{"compound": "surface vacancy on fcc Al(331)", "system": "in a larger cell of 135 sites, ideal cut", "method": "RPBE", "remark": "not checked against measurements", "formation energy with respect to the bulk [eV]": 0.08}
{"compound": "molecular O₂ interstitial defect in a-InGaZnO₄ cooled at a rate of 270 K ps⁻¹", "system": "at a site beside a void where it rests at charge 0 as a triplet O2 molecule, with O bonded to In at 2.60 Å, and O bonded to Zn at 2.37 Å, Fermi level at the conduction band minimum, against O2 gas", "method": "HISS", "remark": "a learned potential made the glass; not checked against measurements, and a related check on crystals missed; without dispersion; one site in one model", "defect formation energy, q = 0 [eV]": 1.32, "defect formation energy, q = -1 [eV]": -0.25, "defect formation energy, q = -2 [eV]": -1.28}
{"compound": "adsorbed COOH on Ru(101̄5)", "method": "optB88-vdW//rev-vdW-DF2", "remark": "the same calculation in rev-vdW-DF2 missed its lab check", "formation energy taking H₂O(g), CH₄(g) and H₂(g) as reference states [eV]": 0.69}
{"compound": "interstitial O₂ molecule in amorphous In-Ga-Zn oxide (In:Ga:Zn = 1:3:6)", "system": "at a site beside a void where it rests at charge 0 as a triplet O2 molecule, with O bonded to no metal, and O bonded to no metal, Fermi level at the conduction band minimum, against O2 gas", "method": "r²SCAN", "remark": "a learned potential made the glass; not checked against measurements, and a related check on crystals missed; without dispersion; one site in one model", "defect formation energy, q = 0 [eV]": -0.14, "defect formation energy, q = -1 [eV]": -0.49, "defect formation energy, q = -2 [eV]": -0.91}
{"compound": "N on O's site in amorphous In-Ga-Zn oxide (In:Ga:Zn = 10:1:1)", "system": "at an O site originally bonded to Ga at 1.84 Å, In at 2.04 Å, In at 2.14 Å, Fermi level at the conduction band minimum, against ½N2 and ½O2", "method": "r²SCAN", "remark": "a learned potential made the glass; not checked against measurements, and a related check on crystals missed; a single hole may be bound too weakly; one site in one model", "defect formation energy, q = 0 [eV]": 4.67}
{"compound": "O at an interstitial site in amorphous In-Ga-Zn oxide (In:Ga:Zn = 2:1:3 at. ratio)", "system": "at a site where it rests at charge 0 as a peroxide ion, with O bonded to Zn at 1.95 Å, Zn at 1.97 Å, Zn at 2.43 Å, and O bonded to Zn at 1.95 Å, In at 2.22 Å, Fermi level at the conduction band minimum, against ½O2", "method": "HSE06", "remark": "a learned potential made the glass; not checked against measurements, and a related check on crystals missed; one site in one model", "defect formation energy, q = 0 [eV]": 0.88, "defect formation energy, q = -2 [eV]": -0.57}
{"compound": "SiH₃ on Rh(111) in the presence of preadsorbed acac (1.3 ligands/nm²)", "system": "1.57 nm² cell, acac: acetylacetonate", "method": "r²SCAN+rVV10//rev-vdW-DF2", "remark": "the same calculation in rev-vdW-DF2 missed its lab check on clean surfaces; a bond is so stretched that an adsorbate may be little more than its pieces; an adsorbed state may be short-lived; the slab's lower magnetic state isn't used", "formation energy ΔEf with respect to gaseous SiH₄ and H₂ [eV]": -2.56}
{"compound": "Mo(cyclo[CCHCHCHCHCH]) adsorbed on Si-terminated Mo5Si3(110)", "method": "r²SCAN+rVV10//rev-vdW-DF2", "remark": "the same calculation in rev-vdW-DF2 missed its lab check", "formation energy w.r.t. Mo(s) + CH₄(g) + H₂(g) [eV]": 7.02}
{"compound": "SiOC(CF3)(CHC(CF3)(O)) adsorbed on Ir(211)", "method": "rev-vdW-DF2", "remark": "this method missed its lab check", "formation energy referenced to gas-phase H₂O, CH₄, SiH₄, HF and H₂ [eV]": 4.92}
{"compound": "interstitial H near the interface of pseudomorphic Ge on Si(001)", "system": "2.7 Å into the Si from interface 1, bonded to 1 Ge + 1 Si at charge +1, bonded to 1 Si at charge -1, Fermi level at the VBM of Ge, against H2 molecules", "method": "HISS", "remark": "one site in one model; its depth differs with its charge; not checked against measurements", "formation energy (q = +1) [eV]": 1.67}
{"compound": "Hf", "space_group": "P6₃/mmc", "system": "neutral monovacancy (v_Hf)", "method": "r²SCAN", "remark": "not checked against measurements", "defect formation energy, ΔEf [eV]": 2.52}
{"compound": "NiHCl adsorbate on the Al/Ni-terminated NiAl(110) facet", "method": "RPBE//rev-vdW-DF2", "remark": "the same calculation in rev-vdW-DF2 missed its lab check", "formation energy with respect to solid Ni and gas-phase HCl [eV]": -0.51}
{"compound": "dmap adsorbed on Al-terminated θ-CuAl2(001) precovered with 2.7 dmap per nm²", "system": "1.83 nm² cell, dmap: 1-dimethylamino-2-propoxide", "method": "optB88-vdW//rev-vdW-DF2", "remark": "the same calculation in rev-vdW-DF2 missed its lab check on clean surfaces; the surface itself rearranges; the layer rearranges into a higher form than its reference, and a lower one may exist; the search may have missed a lower arrangement of the layer", "ΔE_form (ref. CH₄(g), H₂O(g), NH₃(g), H₂(g)) [eV]": 3.87}
{"compound": "SiHCl₂ adsorbate on the Si/Ti-terminated Ti₅Si₃(0001) facet", "method": "rev-vdW-DF2", "remark": "this method missed its lab check; the program warned about an electronic state; some starts fell apart, so it may be short-lived", "formation energy taking HCl(g), SiH₄(g) and H₂(g) as reference states [eV]": -4.16}
{"compound": "SiH₃SiH₂ adsorbed on Si-terminated TaSi₂(101̄2) precovered with 9.2 Cl per nm²", "system": "1.53 nm² cell", "method": "r²SCAN+rVV10//rev-vdW-DF2", "remark": "the same calculation in rev-vdW-DF2 missed its lab check on clean surfaces; the surface itself rearranges; the layer rearranges into a higher form than its reference, and a lower one may exist; may include a further rebuilding of the surface; the layer is metastable", "formation energy ΔEf with respect to gaseous SiH₄ and H₂ [eV]": 0.63, "ΔE_ads relative to the clean surface (positive = weaker adsorption) [eV]": 2.19}
{"compound": "+2 charge state of the peroxide created when holes self-trap in amorphous 2:1:2 In-Ga-Zn oxide", "system": "on atoms within a few Å of an O site at the top of the valence band, originally bonded to Ga at 1.90 Å, Zn at 1.94 Å, Zn at 2.04 Å, In at 2.11 Å, Fermi level at the conduction band minimum, against the perfect film", "method": "DD-PBE0", "remark": "a learned potential made the glass; not checked against measurements, and a related check on crystals missed; one site in one model; includes a lasting rearrangement of the glass", "defect formation energy, q = +2 [eV]": 3.97}
{"compound": "chain-C6 adsorbed on Si-terminated MnP-type RhSi(011) (axes b < a < c)", "system": "chain-C6: a chain of bare carbon atoms", "method": "optB88-vdW//rev-vdW-DF2", "remark": "the same calculation in rev-vdW-DF2 missed its lab check", "formation energy ΔEf with respect to gaseous CH₄ and H₂ [eV]": 11.90}
{"compound": "cyclo[CCHCHCHCHCH] adsorbed on the Si-terminated (112) surface of tetragonal MoSi₂", "method": "optB88-vdW//rev-vdW-DF2", "remark": "the same calculation in rev-vdW-DF2 missed its lab check", "formation energy ΔEf with respect to gaseous CH₄ and H₂ [eV]": 5.55}
{"compound": "CHCHCH adsorbed at the Ni-terminated (100) face of δ-Ni₂Si, with axes b < a < c", "method": "RPBE//rev-vdW-DF2", "remark": "the same calculation in rev-vdW-DF2 missed its lab check", "formation energy ΔEf with respect to gaseous CH₄ and H₂ [eV]": 4.17}
{"compound": "surface-bound CH₂CC on aluminum-terminated Al₃Ti(110)", "method": "rev-vdW-DF2", "remark": "this method missed its lab check", "formation energy ΔEf with respect to gaseous CH₄ and H₂ [eV]": 3.93}
{"compound": "C2 on Co/Si-terminated CoSi(100) with 13.7 preadsorbed Si atoms per nm²", "system": "1.17 nm² cell", "method": "optB88-vdW//rev-vdW-DF2", "remark": "the same calculation in rev-vdW-DF2 missed its lab check on clean surfaces; the surface itself rearranges; the layer rearranges into a higher form than its reference, and a lower one may exist", "formation energy ΔEf with respect to gaseous CH₄ and H₂ [eV]": 4.13, "ΔE_ads relative to the clean surface (positive = weaker adsorption) [eV]": 0.14}
{"compound": "adsorbed CHCHCHCHCHCHCCH on Cu(111)", "method": "r²SCAN+rVV10//rev-vdW-DF2", "remark": "the same calculation in rev-vdW-DF2 missed its lab check", "formation energy ΔEf with respect to gaseous CH₄ and H₂ [eV]": 11.18}
{"compound": "adsorbed AlO on Mo(321)", "method": "rev-vdW-DF2", "remark": "this method missed its lab check", "formation energy w.r.t. Al(s) + H₂O(g) + H₂(g) [eV]": -3.24}
{"compound": "Si vacancy near the interface of SiO2 on 4H-SiC(11-20)", "system": "3.8 Å into the 4H-SiC from interface 2, at a site bonded to 4 C, Fermi level at the VBM of 4H-SiC, against Si", "method": "HSE06", "remark": "one site in one model; the defect moves or rebonds away from this site; not checked against measurements", "formation energy (q = +2) [eV]": 4.11, "formation energy (q = +1) [eV]": 5.37, "formation energy (q = 0) [eV]": 7.41}